Simulation summary

- monoclinic hafnium oxide, complex of a substitutional Y impurity at the Hf site and a substitutional C impurity at the O site, most favourable atomic arrangement for each defect charge: HSE (remark: not checked against measurements) charge-state +3 relaxation volume, Fermi level pinned to the valence band edge 8.3 Å3, relaxation volume at charge +3, Fermi level at the bottom of the conduction band 8.5 Å3, dE_f/dε_∥ ((001) biaxial strain, tension positive, charge state +3, EF = E_VBM) -212 meV/%, strain derivative of the defect formation energy under uniaxial tension along [100], charge state +3, Fermi level at the VBM -7 meV/%
- amorphous-phase InGaZnO4, O atom (bonded to 3 Ga; 3.98 Å from the defect) at an O vacancy with one H 2.7 Å away (charge -1; as H on metal; the missing O was bonded to 1 In and 2 Zn; the metals nearest to the vacant site are Zn at 1.2 Å, Zn at 1.8 Å, In at 2.3 Å, Ga at 2.9 Å and Ga at 2.9 Å): r²SCAN (remark: not checked against measurements; a learned potential made the glass; metals trap two of the electrons, and in HSE06 such forms are almost never as stable as charge +1; without the cell's charged background, about 0.2 eV higher per unit of positive charge; with the core hole its sign may differ) initial-state contribution to the O 1s binding energy shift from the average over O atoms in the defect-free film 0.88 eV, initial-state chemical shift of the O 1s XPS binding energy from the same atom's defect-free value -0.02 eV
- HfO2 with the monoclinic P21/c structure and dual cation substitution by Si (6.25%) and Sn (6.25%), fully relaxed, single Hf28Si2Sn2O64 SQS: r²SCAN (remark: not checked against measurements) pseudocubic lattice parameter, shortest axis 5.088 Å, intermediate edge length of the pseudocubic cell 5.099 Å, length of the longest pseudocubic cell edge 5.355 Å
- interfacial N dangling bond backed by two Ga and one Al, with F added, in Si3N4 on the polar faces of Al0.25Ga0.75N, 1.1 Å deep in Al0.25Ga0.75N, interface 2, N-face (000-1) Al0.25Ga0.75N/Si3N4: TASK (remark: one site in one model; a lower structure may be missing; the passivant doesn't stay bonded at the defect; the defect moves or rebonds away from this site; its depth differs with its charge; the same calculation in HSE06 missed its lab check) trap energy ET − EV for the -1/-2 transition, with respect to the Al0.25Ga0.75N valence band 1.65 eV
- non-crystalline In–Ga–Zn oxide with [In]:[Ga]:[Zn] = 3:2:1, Ga atom (neighbours O at 1.82, 1.87 and 1.90 Å; H at 1.65 Å; nearest metal In at 3.23 Å; 1.65 Å from the defect) at an O vacancy holding two H (charge +2; as one H on metal and a hydroxyl; the missing O was bonded to 2 In, 1 Ga and 1 Zn; nearest metals Zn at 1.8 Å, Ga at 1.9 Å, In at 2.8 Å, In at 2.8 Å and In at 3.2 Å): LAK ΔSCF on r2SCAN geometries (remark: not checked against measurements; a learned potential made the glass; without the cell's charged background, about 0.2 eV higher per unit of positive charge) Ga 2p core-level shift (CLS) from the mean Ga binding energy in the pristine film 0.32 eV
- sublimation 1/2 Ag2(C10H19N2)2(s) → AgC10H19N2(g) (C10H19N2 has SMILES CC(C)(C)N=C1CCC(C)(C)[N-]1), molecular crystal in the P21/c structure, primitive cell of 2 formula units: r2SCAN+rVV10//rev-vdW-DF2 (remark: the same calculation in rev-vdW-DF2 missed its lab check on differences between like compounds) sublimation enthalpy ΔH_sub at 298 K 270.9 kJ mol⁻¹
- a single Mn adatom on W(211): transition-state theory on r2SCAN+rVV10 with PBEsol's prefactor (remark: this method missed its lab check on barriers; the slab's magnetism may be an artefact; the prefactor is assumed, and may be tenfold off) Γex per path for adatom exchange with a surface atom at 25 °C 6.1e-28 s⁻¹, Γex per path for adatom exchange with a surface atom at 100 °C 5.9e-20 s⁻¹, Γex per path for adatom exchange with a surface atom at 250 °C 7.6e-11 s⁻¹, Γex per path for adatom exchange with a surface atom at 400 °C 8.6e-06 s⁻¹
- amorphous indium zinc oxide with an atomic In:Zn ratio of 1:1, In atom (bonded to 6 O; 3.56 Å from the defect) at interstitial H (charge -1; as a hydroxyl; nearest metals Zn at 2.4 Å, Zn at 2.5 Å, Zn at 2.6 Å, Zn at 2.8 Å and In at 3.3 Å): LAK on r2SCAN geometries (remark: such values missed their lab check, which had only other elements; a learned potential made the glass; it may ionize in a larger cell; metals trap two of the electrons, and in HSE06 such forms are almost never as stable as charge +1; the sign means little, as η is near 1) ¹¹⁵In NMR quadrupolar coupling parameter C_Q -204 MHz
- reactant-side complex (gas-phase protolysis, Sn(NH2)Cl3 + NH3 → Sn(NH2)2Cl2 + HCl), multiplicity: singlet: ωB97M-V//ωB97X-D3(BJ) (remark: not checked against measurements) H_rel (298 K, separated reactants as zero) -56.8 kJ mol⁻¹
- InP (indium phosphide) [F-43m], (100) face, 20.7 Å slab cut with a step profile, in-plane cell lengths 5.91 and 5.91 Å, P lying 0.26 Å inward of the outermost atom: r²SCAN (remark: the clean faces are a reconstruction, which may need heat to form; may depend on the slab's thickness) QTAIM atomic charge -0.76 e, shortest phosphorus-indium distance 2.385 Å
- Ta2C (tantalum hemicarbide) [P-3m1], fluorine trapped by the carbon vacancy, vacancy creation plus F insertion beside 6 Ta, HF dissociating to supply F and give off H2, removed C at the pure element's chemical potential: r2SCAN+rVV10 on rescaled r2SCAN geometries (remark: not checked against measurements) dissolution energy neglecting zero-point vibrations 4.34 eV, solution energy including r2SCAN zero-point energy 4.27 eV
- 2H-aluminum nitride, Al interstitial, net magnetization 0 μB (q = +3), 1 μB (q = +2), metastable geometry for q = +2: DD-r2SCAN (remark: one charge is never the lowest (negative U); one vibration describes it poorly; from an extrapolated curve; such barriers missed their lab check, and real ones can be far lower) Eb (Marcus), electron capture, q = +3 0.06 eV, nonradiative hole capture barrier in the Marcus approximation, charge state +2 before capture 0.91 eV
- amorphous In-Zn oxide (In:Zn = 2:1), O atom (bonded to 2 In and 2 Zn; 3.50 Å from the defect) at an O vacancy holding two H (charge +2; as one H on metal and a hydroxyl; the missing O was bonded to 1 In and 2 Zn; nearest metals Zn at 1.7 Å, In at 2.1 Å, Zn at 2.5 Å, In at 3.4 Å and In at 3.5 Å): r²SCAN (remark: not checked against measurements; a learned potential made the glass; without the cell's charged background, about 0.2 eV higher per unit of positive charge; with the core hole its sign may differ) initial-state contribution to the O 1s binding energy shift from the average over O atoms in the defect-free film 0.32 eV, initial-state chemical shift of the O 1s XPS binding energy from the same atom's defect-free value 0.17 eV
- dissociation of adsorbed HCOOH into adsorbed HCOO and H on CH2CHCHCH2-precovered Mo(110) (1.8 CH2CHCHCH2 per nm²), A = 1.12 nm²: harmonic transition-state theory on optB88-vdW//rev-vdW-DF2 (remark: the same calculation in rev-vdW-DF2 missed its lab check on clean surfaces' barriers; the layer has a lower arrangement that the search missed; any barrier to entering the layer is left out) decadic logarithm of the reactive sticking coefficient at 300 °C in the absence of blocking by the layer 0.0
- gas-phase formation of Ta(PH2)Br4 and HBr from TaBr5 and PH3 by protonolysis: PW6B95-D3(BJ)//ωB97X-D3(BJ) (remark: the same calculation in ωB97M-V missed its lab check on activation energies) ΔH‡ (298 K, singlet path, vs. separated reactants) 78.9 kJ mol⁻¹
- Cu (copper) [Fm-3m], periodically ordered alloy containing 1 Mo_Cu per 16 Cu lattice sites, Cu15Mo, no net charge, symmetry Im-3m, stretched along [110], other stresses zero: r²SCAN (remark: run without spin, though a magnetic state lies lower at the highest stress) separation of the neighboring copper atoms pulled apart most under tensile loading to 0% strain 2.526 Å, separation of the neighboring copper atoms pulled apart most under tensile loading to 1% strain 2.556 Å, separation of the neighboring copper atoms pulled apart most under tensile loading to 2.5% strain 2.603 Å, separation of the neighboring copper atoms pulled apart most under tensile loading to 5% strain 2.683 Å, separation of the neighboring copper atoms pulled apart most under tensile loading to 6.2% strain 2.723 Å, separation of the neighboring copper atoms pulled apart most under tensile loading to 6.9% strain 2.744 Å